Simulation summary

Calculations on cubic perovskite strontium tin oxide (uniaxially strained by +2% along [001]) with PBE yield an E(ε) − E(0) of 3.721 meV per atom and a uniaxial stress (tension positive) of 4.403 GPa.
Calculations on NaLiCrO4 (No. 63) (under +6.75% shear between [001] and [100]) with optB88-vdW yield an E(ε) − E(0) of 5.317 meV per atom and a shearing stress (τ) of 2.000 GPa.
With MACE-MPA-0 (machine-learned potential), we obtain for Li2Cd2NP (No. 160) (under +4.5% shear between [0001] and [11-20]) an E(ε) − E(0) of 3.085 meV per atom and a shearing stress (τ) of 1.377 GPa.
Calculations on Cs2PbSnBr6 (No. 123) (uniaxially strained by +3.6% along [100]) with PBE yield an E(ε) − E(0) of 5.937 meV per atom and a uniaxial stress (tension positive) of 1.204 GPa.
Calculations on Si2GeO6 (No. 21) (biaxially strained by -1% in the (100) plane) with PBEsol yield an E(ε) − E(0) of 1.581 meV per atom and an average in-plane stress (σ_xx + σ_yy)/2 (tensile > 0) of -1.652 GPa.
Calculations on a sheet of ZrTiS2Se2 (+2% uniaxial strain in its plane, at right angles to a shortest lattice vector, other dimensions held) with PBE yield an E(ε) − E(0) of 3.383 meV per atom and a uniaxial membrane stress (negative in compression) of 1.416 N/m.
Calculations on In2GaAlO6 (Cm) (-2% biaxial strain in the (001) plane) with SevenNet-l3i5+D3(BJ) (machine-learned potential) yield an E(ε) − E(0) of 7.215 meV per atom and an average in-plane stress (σ_xx + σ_yy)/2 (tensile > 0) of -4.895 GPa.
Calculations on Ga2Al2N3As (No. 8) (uniaxial strain ∥ [001]: +1.5%, transverse dimensions constant) with PET-OMAD-S (machine-learned potential) yield an E(ε) − E(0) of 2.154 meV per atom and a uniaxial stress (tension positive) of 3.377 GPa.
Calculations on Cu2InAlO4 (No. 164) (uniaxially strained by +3.6% along [1-100]) with r2SCAN yield an E(ε) − E(0) of 6.998 meV per atom and a uniaxial stress (tension positive) of 5.130 GPa.
With PET-MAD-S 1.6 (machine-learned potential), we obtain for a nanosheet of SnZnSSe (uniaxial strain ε_yy = +1%, y in-plane and ⊥ shortest lattice vector) (remark: doubtful: it relaxed to a cell whose proportions differ from the given one's by over 8%) an E(ε) − E(0) of 0.111 meV per atom and a uniaxial membrane stress (negative in compression) of 0.064 N/m.
Calculations on WSn3O8 (No. 47) (biaxially strained by +1% in the (100) plane) with PET-OMAD-S (machine-learned potential) yield an E(ε) − E(0) of 2.078 meV per atom and an average in-plane stress (σ_xx + σ_yy)/2 (tensile > 0) of 2.723 GPa.
Calculations on matlockite-type calcium hydride bromide (biaxially strained by -1% in the (001) plane) with revPBE+D3(BJ) (remark: doubtful: it relaxed to a cell whose proportions differ from the given one's by over 8%) yield an E(ε) − E(0) of 0.663 meV per atom and an average in-plane stress (σ_xx + σ_yy)/2 (tensile > 0) of -0.579 GPa.
With SevenNet-l3i5+D3(BJ) (machine-learned potential), we obtain for ordered Hf0.5Zr0.5S2 (No. 164) ((0001) in-plane biaxial strain of +4.5%, no out-of-plane cell relaxation) an E(ε) − E(0) of 41.68 meV per atom and an average in-plane stress (σ_xx + σ_yy)/2 (tensile > 0) of 6.203 GPa.
With WC, we obtain for Ba2OI2 (No. 65) (uniaxially strained by -2% along [010]) an E(ε) − E(0) of 1.156 meV per atom and a uniaxial stress (tension positive) of -0.552 GPa.
Calculations on stannic sulfide (No. 227) (biaxially strained by -0.5% in the (001) plane) with PBEsol yield an E(ε) − E(0) of 0.254 meV per atom and an average in-plane stress (σ_xx + σ_yy)/2 (tensile > 0) of -0.340 GPa.
With PET-OMAD-S (machine-learned potential), we obtain for RhCu3 (No. 65) ((001) in-plane biaxial strain of +1.5%, no out-of-plane cell relaxation) an E(ε) − E(0) of 6.378 meV per atom and an average in-plane stress (σ_xx + σ_yy)/2 (tensile > 0) of 5.551 GPa.